1. the gas-phase dissociative ionization e⁻ + CoS2 → CoS⁺ + S + 2 e⁻: ωB97M-V//ωB97X-D3(BJ) (remark: not checked against measurements; a ground state's spin is unsure) thermochemical threshold energy at 0 K 10.92 eV
2. isolated neutral Pd–Sb atom pair, lowest-lying state found, measured from the free-atom dissociation limit: scalar-relativistic Hartree-Fock (remark: not checked against measurements) interaction energy (2.4 Å apart) -0.173 eV
3. isolated neutral Br–Sn atom pair, lowest-energy spin-unrestricted solution found: scalar-relativistic r2SCAN (remark: spin-contaminated, so the true ground state's may differ) net number of unpaired spins (0.45 Å apart) 1
4. gas-phase dissociation Co(EtCp)2 → Co(EtCp) + EtCp: r2SCAN-D4//ωB97X-D3(BJ) (remark: not checked against measurements) bond dissociation energy at 0 K 4.05 eV
5. bare NiAl(110), surface Ni atom (bonded to 6 Al and 4 Ni, and to I of the adsorbate; 0.2 Å below the adsorbate-free surface's top heavy atom; one of 6 alike) beside reacted SiI4 (split into Si (on Al and Ni) and 4 × I (on Al and Ni)), coverage 1.08 per nm²: PBEsol ΔSCF on r2SCAN+rVV10 geometries (remark: its lab check passed, but had no case like this; other products may be lower) core-level Ni 2p3/2 binding energy (from the Fermi level, calibrated to one measured line) 852.80 eV, core-level Ni 2p3/2 binding-energy shift (relative to the substrate's own line) -0.08 eV
6. amorphous InGaZnO4 (cooled at 270 K/ps), Ga atom (bonded to 4 O at 1.82 to 1.90 Å) (the lower in coupling of 2 such), defect-free, quenched sample 6: r2SCAN with semicore states (remark: such values missed their lab check; a learned potential made the glass) quadrupole coupling C_Q of ⁷¹Ga -21.1 MHz
7. [CH$_3$CH$_2$SH···Si(NH$_2$)$_4$]‡ transition state on the gas-phase pathway to NH$_3$ + Si(NH$_2$)$_3$(SCH$_2$CH$_3$), singlet path; second reactant: a molecular model of an amino group; surface modeled: silicon nitride: ωB97X-D3(BJ) H-S distance (breaking bond) 2.01 Å, H-S Mayer bond order (breaking bond) 0.32, Si-N distance (breaking bond) 1.88 Å, Si-N Mayer bond order (breaking bond) 0.77, H-N distance (forming bond) 1.08 Å, H-N Mayer bond order (forming bond) 0.77
8. gas-phase reaction Rh(Me-amd)(cod) + H2 → RhH(cod) + HMe-amd, Me-amd: N,N'-dimethylacetamidinato, cod: 1,5-cyclooctadiene: ωB97M(2)//PBE0-D3(BJ) (remark: not checked against measurements; the saddle lies below the separated products; oxidative addition wasn't searched) activation enthalpy at 298 K (one step, from separated reactants) 74.9 kJ/mol
9. Pt (Fm$\bar{3}$m, cubic), self-supporting film (orientation (111), thickness 4.98 nm), 22-atomic-layer film with current flowing along [1$\bar{2}$1] at 300 K: PBEsol + non-self-consistent spin-orbit coupling (remark: not checked against measurements) ballistic conductance per width 97.0 G₀/nm, ballistic conductance per cross-sectional area 1.51 ×10¹⁵ S/m², ratio to the bulk's ballistic conductance per area 0.851, ratio to the bulk's conductivity (at the same constant relaxation time) 0.758
10. bare AlN(10$\bar{1}$0) surface, C atom (in C3H7O; bonded to 3 H and C; C-C 1.52 Å) of reacted iPrOH (split into C3H7O (on Al) and H (on N)), θ = 1.08 nm⁻²: HSE06 ΔSCF on r2SCAN+rVV10 geometries (remark: its lab check passed, but had no case like this; other products may be lower) core-level C 1s binding energy (from the vacuum level of the adsorbate-free surface, calibrated to one measured line) 289.48 eV
11. glassy Si$_3$N$_4$, one H2 molecule, most favorable site in one cell, center to nearest glass atom 2.55 Å before insertion, shortest contact after insertion 2.20 Å for H–N, no thermal motion: r2SCAN+rVV10 (remark: a learned potential made the glass; for the intact gas, which may also react with the glass) Bader charge of the molecule -0.02 e, bond length in the molecule 0.753 Å, largest displacement of an atom of the glass 0.04 Å, strain energy of the glass 0.02 eV
12. CCN* → CN* + C* on the Si-terminated (011) surface of MnP-type RhSi (b < a < c): harmonic transition-state theory on r2SCAN+rVV10//rev-vdW-DF2 (remark: the same calculation in rev-vdW-DF2 missed its lab check on barriers) log10 of the forward rate constant in s⁻¹ (200 °C) -8.1, log10 of the forward rate constant in s⁻¹ (300 °C) -4.4, log10 of the forward rate constant in s⁻¹ (400 °C) -1.8, log10 of the backward rate constant in s⁻¹ (300 °C, per site at unit coverages) -0.6
13. W (Im$\bar{3}$m, cubic), Mo diffusion via vacancies, substituting for W, as a complex with a vacant W site: r2SCAN Bader charge of Mo (at the transition state) 0.21 e, magnetic moment of Mo (at the transition state) 0.0 μB, relaxation volume (at the transition state) -4.6 Å³, shortest Mo-W distance (at the transition state) 2.71 Å
14. gaseous Fe(CO)3, name: tricarbonyliron: CCSD(T)//ωB97X-D3(BJ) (remark: not checked against measurements; a large triples correction; a ground state's spin is unsure; spin-contaminated; an electronic state is unsure) anion vertical detachment energy 2.49 eV
15. GaN (P6$_3$mc, hexagonal), substitutional Sn on the Ga site at a pure-edge threading dislocation (b = a), Burgers vector 1/3⟨11-20⟩, line along [0001], glide plane (1-100), core structure: 5/7 ring, one defect per 10.4 Å of line: r2SCAN (remark: this method missed its lab check in Si) binding energy to the dislocation (positive if they attract, charge +1) 0.60 eV
16. gas-phase dissociative electron attachment e⁻ + ZnH(SiMe3) → Zn(SiMe3)⁻ + H: PBE0-D3(BJ)//ωB97X-D3(BJ) (remark: not checked against measurements) thermochemical threshold energy at 0 K 2.26 eV
17. otherwise bare RuO$_2$(110) slab with adsorbed ClSiMe3, associative (non-dissociative) adsorption at 0.85 nm⁻²: rev-vdW-DF2 (remark: at best metastable, as a reacted form is lower in r2SCAN+rVV10) shortest bond from adsorbate Cl to surface Ru 2.53 Å
18. isolated neutral Mg–Sc atom pair, lowest electronic state located, positive if the negative end points away from Sc: scalar-relativistic r2SCAN dipole moment (1 Å apart) 3.06 D, dipole moment (1.1 Å apart) 2.95 D, dipole moment (1.2 Å apart) 3.11 D, dipole moment (1.3 Å apart) 3.34 D, dipole moment (1.4 Å apart) 3.55 D, dipole moment (1.5 Å apart) 3.12 D
19. monoclinic ZrO$_2$, Al-H pair (Al$_\text{Zr}$–H$_\text{i}$), most stable geometry for each charge state: HSE06 (remark: not checked against measurements) lowest principal value of the elastic dipole (positive if it expands the crystal) (charge -2, Fermi level at the valence band top) -10.8 eV, middle principal value of the elastic dipole (positive if it expands the crystal) (charge -2, Fermi level at the valence band top) -3.6 eV, highest principal value of the elastic dipole (positive if it expands the crystal) (charge -2, Fermi level at the valence band top) 3.7 eV
20. amorphous SiO2 with 4.1 Si-CH3 per nm², O atom (in a molecule with no bond to the surface; bonded to C and Si; one of 3 alike) of intact adsorbed SiPh(OMe)3, coverage 0.69 per nm²: PBEsol ΔSCF on r2SCAN+rVV10 geometries (remark: its lab check passed, but had no case like this; one small patch, and a learned potential made the glass) core-level O 1s binding energy (from the vacuum level of the adsorbate-free surface, calibrated to one measured line) 537.08 eV, core-level O 1s binding-energy shift (relative to the substrate's own line) -0.22 eV
21. Si-terminated bare CoSi$_2$(111) surface (outermost trilayer Si-Co-Si), surface Co atom (bonded to 7 Si, and to C of the adsorbate; 0.4 Å below the adsorbate-free surface's top heavy atom) beside reacted acetic acid (split into C2H3O (on Co and Si) and OH (on Si)), θ = 0.91 nm⁻²: RPBE ΔSCF on r2SCAN+rVV10 geometries (remark: its lab check passed, but had no case like this; other products may be lower) core-level Co 2p3/2 binding-energy shift (relative to the substrate's own line) 0.37 eV
22. Al(Me-amd)(CH$_3$) on IrAl(110), mixed Al/Ir termination, Me-amd: N,N'-dimethylacetamidinate: rev-vdW-DF2 net Bader charge on the adsorbate 0.54 e, work function change on adsorption (one adsorbate per 1.02 nm²) -1.28 eV, highest harmonic wavenumber of the adsorbate 3040 cm-1
23. TiSi$_2$ (Cmcm, orthorhombic), bound F–vacancy pair, with the vacancy on the Ti site,, F next to 1 Si, host Si displaced off the lattice sites, including the vacancy's formation, F taken from HF with release of H2, removed Ti referred to the pure element: r2SCAN (remark: not checked against measurements) solution energy (without zero-point energy) 4.35 eV, solution energy (with zero-point energy) 4.30 eV
24. clean TiN(100) vs. amorphous Si$_3$N$_4$ (4.3 NH$_2$/nm², 4.3 NH/nm²), initial uptake of bis(ethylcyclopentadienyl)ruthenium after the inhibitor acetylacetone (enol) (100 Pa; a full layer wherever it stays), precursor pressure of 10 Pa: transition-state theory on optB88-vdW//r2SCAN+rVV10 (no better than guessing on published processes) (remark: r2SCAN+rVV10 missed its lab check on sticking probabilities; first steps on ideal surfaces, not a film's selectivity; one patch of a glass that a learned potential made; the slab has a lower form; this approach missed its lab check on selectivity; uptake on Si3N4 is rough; uptake on TiN(100) is rough) log10 of the uptake rate on TiN(100) over that on Si3N4 (150 °C) -18.7, log10 of the uptake rate on TiN(100) over that on Si3N4 (250 °C) -15.1, log10 of the uptake rate on TiN(100) over that on Si3N4 (350 °C) -12.6